DFT results

When Sr2Cu3O4Cl2 (I4/mmm) is calculated with r²SCAN, the magnetic moment per atom is 0.1 μB per atom. We ran r²SCAN on ZnSc4N3 (P63/mmc) and found that its magnetic moment per atom is 0.0 μB per atom. We ran r2SCAN+rVV10 on orthorhombic CuGeO3 (Pmma) and found that its magnetic moment per atom is 0.0 μB per atom. We ran r²SCAN on LiYbW$_{2}$O$_{8}$ (P2/c) and found that its magnetic moment per atom is 0.0 μB per atom. We ran r²SCAN on Eu2H3Br (P-3m1) and found that its magnetic moment per atom is 2.3 μB per atom. We ran r2SCAN+U on SnV$_{3}$O$_{8}$ (P1) and found that its magnetic moment per atom is 0.2 μB per atom. We ran r²SCAN on EuCuTeF (P4/nmm) and found that its magnetic moment per atom is 1.8 μB per atom. When NaEuAsS$_{4}$ (Ama2) is calculated with r²SCAN, the magnetic moment per atom is 0.0 μB per atom. When α-AgSO$_{4}$ (C2/c) is calculated with r²SCAN, the magnetic moment per atom is 0.0 μB per atom. When Mg$_{3}$MnN$_{4}$ (Pmn2$_{1}$) is calculated with r²SCAN, the magnetic moment per atom is 0.1 μB per atom. We ran r2SCAN+U on GdMnGe$_{2}$O$_{7}$ (Cmme) and found that its magnetic moment per atom is 0.0 μB per atom. We ran r2SCAN+U on Na$_{2}$Co(SeO$_{4}$)$_{2}$·2H$_{2}$O (P$\bar{1}$) and found that its magnetic moment per atom is 0.0 μB per atom. We ran r2SCAN+U+rVV10 on CsTiI$_{3}$ (C2/c) and found that its magnetic moment per atom is 0.0 μB per atom. We ran r2SCAN+U+rVV10 on FeBr$_{3}$ (R$\bar{3}$) and found that its magnetic moment per atom is 0.0 μB per atom. We ran r²SCAN on Ag$_{2}$IrF$_{6}$ (C2/m) and found that its magnetic moment per atom is 0.1 μB per atom. When Gd(SO$_{4}$)F (Pnma) is calculated with r²SCAN, the magnetic moment per atom is 0.0 μB per atom.